Calculated properties

Ca2AuSn (P4/mmm) by r²SCAN → colour CIELAB (L*) 80, colour CIELAB (a*) 7, colour CIELAB (b*) 13, colour CIELAB (C*) 14
orthorhombic ordered Mg0.5Zn0.5Pt (Cmmm) by r²SCAN → states at the Fermi level per eV per atom of its element (Pt 5d) 0.14, states at the Fermi level per eV per atom of its element (Zn 3d) 0.008
Cs4KAt5 (I4/mmm) by r²SCAN+rVV10 → electrons per atom (filled shells, Cs 5p) 6.0, band centre from the valence band top (filled shells, Cs 5p) -7.23 eV, electrons per atom (filled shells, K 3p) 6.0, band centre from the valence band top (filled shells, K 3p) -12.87 eV, electrons per atom (filled shells, At 6p) 5.7, band centre from the valence band top (filled shells, At 6p) -0.44 eV
rhombohedral Mn2Te2S (R-3m) by r²SCAN + spin-orbit coupling → magnetic anisotropy constant -6.98 MJ/m³, magnetic anisotropy energy -2.5 meV per magnetic atom, spin magnetisation 0.81 T
monoclinic Zr6Ga3C2N (C2/m) by r²SCAN → absorption of a small sphere in water (400 to 700 nm) 15 μm²/μm³, absorption of a small sphere in water (700 to 1350 nm) 4.8 μm²/μm³
triclinic BaAg2IrBr8 (barium silver iridium bromide) (P-1) by r²SCAN+rVV10 → volume 28.3 Å³ per atom
tetragonal SrCu6Ge2 (strontium copper germanide) (P4/mmm) by r²SCAN → states at the Fermi level 0.29 per eV per atom
orthorhombic Ba2MgBiAs (barium magnesium bismuth arsenide) (Cmc21) by r²SCAN+rVV10 → hole mass (along a) 0.19 m_e, hole mass (along c) 1.2 m_e, hole mass (along b) 1.6 m_e
MnPd5Ag2 (I4/mmm) by r²SCAN → plasma frequency 5.41 eV, rms Fermi velocity 4.84 ×10⁵ m/s, resistivity times mean free path 11.4 ×10⁻¹⁶ Ω m², lowest plasma frequency 5.03 eV, highest plasma frequency 5.58 eV, resistivity times mean free path along best axis 10.2 ×10⁻¹⁶ Ω m²
tetragonal Zr-Cu-Sn compound Zr2Cu2Sn (P4/mbm) by r²SCAN → calculated band gap with spin-orbit coupling 0.00 eV
orthorhombic NaGaF4 (sodium gallium fluoride) (Pbcn) by r²SCAN → field gradient Vzz (Na) 1.71 ×10²¹ V/m², field gradient's asymmetry (Na) 0.61, quadrupole coupling size (Na) 4.29 MHz, highest NQR line (Na) 2.27 MHz, field gradient Vzz (Ga) -9.45 ×10²¹ V/m², field gradient's asymmetry (Ga) 0.06
Ca2Mn2Zn15 (R-3m) by r²SCAN → states at the Fermi level 0.35 per eV per atom
monoclinic MnPt2Te6 (manganese platinum telluride) (C2/m) by r²SCAN+rVV10 (remark: metallic, and in good metals electrons carry most of the heat) → bulk over shear modulus 2.42, longitudinal sound speed 2.61 km/s, transverse sound speed 1.35 km/s, mean sound speed 1.51 km/s, Debye temperature 149 K, minimum lattice thermal conductivity 0.33 W/(m K)
monoclinic Ti6P2O (C2/m) by r²SCAN → nearest neighbours (Ti–O) 2.08 Å, nearest neighbours (Ti–P) 2.47 Å
orthorhombic V-Fe-Ni compound VFe4Ni3 (Immm) by r²SCAN → site moments (V) -1.45 μB
trigonal C6H15SSb (P31c) by r²SCAN+rVV10 → electrons per atom (filled shells, C 2p) 3.4, electrons per atom (filled shells, Sb 5s) 1.3, band centre from the valence band top (filled shells, Sb 5s) -9.56 eV, electrons per atom (filled shells, Sb 5p) 2.4, electrons per atom (filled shells, H 1s) 0.7, band centre from the valence band top (filled shells, H 1s) -5.49 eV
tetragonal Pd-In-Bi compound Pd5InBi2 (I4/mmm) by r²SCAN → permittivity at 633 nm (ε1) -6.9, permittivity at 633 nm (ε2) 23
orthorhombic MoFe2B4 (molybdenum iron boride) (Immm) by r²SCAN → largest spin moment within a sphere 1.92 μB
hexagonal Y-Pd-Al compound Y2PdAl3 (P63/mmc) by r²SCAN → resistivity times mean free path along worst axis 17.9 ×10⁻¹⁶ Ω m²
orthorhombic Ba2YInSe5 (barium yttrium indium selenide) (Cmc21) by r²SCAN+rVV10 → electron density of states mass 0.28 m_e, effective density of conduction states at 300 K 3.6e+18 per cm³, distance to the next conduction band 0.52 eV, hole mass 1.0 m_e, hole density of states mass 1.3 m_e, effective density of valence states at 300 K 3.6e+19 per cm³
cubic Zr-Pt-Al compound Zr6Pt7Al16 (Fm-3m) by r²SCAN → plasma frequency 2.70 eV, rms Fermi velocity 3.60 ×10⁵ m/s, resistivity times mean free path 29.4 ×10⁻¹⁶ Ω m²
Zr5Si3P (P63/mcm) by r²SCAN → interband ε2 (3 eV) 14, interband ε2 (5 eV) 13
triclinic Bi11Co2O20 (bismuth cobalt oxide) (P1) by r²SCAN+U → other spins edge below the valence band top 0.07 eV, other spins edge above the conduction band bottom 0.17 eV
Ti4AuSbN2 (P-6m2) by r²SCAN → interband ε2 (3 eV) 10, interband ε2 (5 eV) 11
monoclinic CsSbS6 (P21/c) by r²SCAN+rVV10 → volume 28.5 Å³ per atom
cubic Dy2(CO3)3 (I213) by HSE (remark: 4f levels left out) → calculated band gap 7.77 eV
NaCa2PuF8 (I4/mmm) by r²SCAN+U → field gradient Vzz (Na) 0.22 ×10²¹ V/m², field gradient's asymmetry (Na) 0.39, quadrupole coupling size (Na) 0.547 MHz, highest NQR line (Na) 0.281 MHz, field gradient Vzz (Ca) 0.31 ×10²¹ V/m², field gradient's asymmetry (Ca) 0.34
rhombohedral RbYO2 (rubidium yttrium oxide) (R-3m) by r²SCAN → electron density of states mass 1.3 m_e, effective density of conduction states at 300 K 3.9e+19 per cm³, distance to the next conduction band 2.44 eV, hole mass 2.2 m_e, hole density of states mass 9.6 m_e, effective density of valence states at 300 K 7.4e+20 per cm³
orthorhombic Sr-Zn-Ga compound Sr2ZnGa3 (Fmmm) by r²SCAN → unscreened plasma energy of free electrons 3.82 eV, least unscreened plasma energy over polarisations 2.42 eV, lowest plasmon 2.51 eV, width of clear window above plasmon 0.00 eV, plasmonic quality −ε1/ε2 at 633 nm 0.94, sunlight absorbed by an opaque piece 46 %
orthorhombic Ta4BTe4 (Pbam) by r²SCAN+rVV10 → field gradient Vzz (B) 0.92 ×10²¹ V/m², field gradient's asymmetry (B) 0.15, quadrupole coupling size (B) 0.904 MHz, highest NQR line (B) 0.454 MHz
orthorhombic NaLi2IBr2 (Cmc21) by r²SCAN+rVV10 → nearest neighbours (Li–Br) 2.49 Å, nearest neighbours (Li–I) 2.80 Å, nearest neighbours (Na–Br) 2.84 Å
tetragonal La2Pd3InGe4 (lanthanum palladium indium germanide) (P-4m2) by r²SCAN → bulk modulus 103 GPa